Calculated properties

Al2Cu3Pt3 [Pmmm, #47] was studied in DFT-r2SCAN, where its volume equals 13.4 Å3/atom.
Within r²SCAN+rVV10, Ga2CuTe3I [Cm, #8] is found to have a volume of 30.3 Å3/atom.